Calculated properties

- B5N4As (space group Imm2), Cd_B defect (next to 4 N), 1/25 substitution: r²SCAN density of states within about 0.4 eV of the Fermi level 0.034 states/eV per atom
- YAuSi (space group P63mc), (11-20) surface, 4.3 Å film: r²SCAN+D3(BJ)-ATM+SOC (remark: doubtful) surface energy 1.61 J/m2
- niobium nickel silicide (Nb2Ni3Si) (space group R-3m), V_Nb^0 defect, periodic cell with 24 atoms: r²SCAN density of states within about 0.4 eV of the Fermi level 0.974 states/eV per atom
- Pd-Ag-Sn compound Pd12AgSn3 (space group P4/mmm), In_Sn defect (site 1 of 2), 1/6 substitution: GGA-PBEsol density of states within about 0.4 eV of the Fermi level 0.735 states/eV per atom
- Zr2PtSi2 (space group C2/m), Ti substituting for Zr, 1 in 14: HISS density of states within about 0.4 eV of the Fermi level 0.401 states/eV per atom
- vanadium niobium oxide (VNbO4) (space group P-6m2): HSE06+D3(BJ) density of states within about 0.4 eV of the Fermi level 0.093 states/eV per atom, spin polarisation near the Fermi level -14.59 %, largest spin moment on one atom 1.015 μB
- Ca-Pt-Pd-Al compound Ca2Pt3PdAl4 (space group P-4m2): r²SCAN lattice constant a 4.303 Å, lattice constant c 10.11 Å
- La-Sc-Ni compound LaScNi10 (space group Pmmm), B_i^0 defect, periodic cell with 24 atoms: HSE density of states within about 0.4 eV of the Fermi level 0.326 states/eV per atom, spin polarisation near the Fermi level -13.01 %, net spin moment of the cell 8.014 μB, largest spin moment on one atom 0.795 μB
- Cu3Pd3In2SnSb (space group Pm): r²SCAN volume 17.9 Å³/atom
- Ta-In compound Ta3In (space group P4/mmm), (110) surface plane, 4.8-Å-thick slab: r²SCAN+D3(BJ) (remark: doubtful) density of states within about 0.2 eV of the Fermi level 0.960 states/eV per atom
- SrAg2Te2 (space group P-3m1), (11-20) surface, 9.3 Å film: SevenNet-l3i5 (machine-learned potential) surface energy 0.30 J/m2
- GaAl5 (space group P-6m2), (11-20) surface, 4.3 Å film: r²SCAN (remark: doubtful) density of states within about 0.2 eV of the Fermi level 0.415 states/eV per atom